Simulation summary

| Crystal | Symmetry | System | Functional | Surface energy γ [J m-2] |
|---|---|---|---|---|
| monoclinic Cu2V4O11 | C2/m | (10-1) surface plane | r2SCAN+U+rVV10 | 0.51 |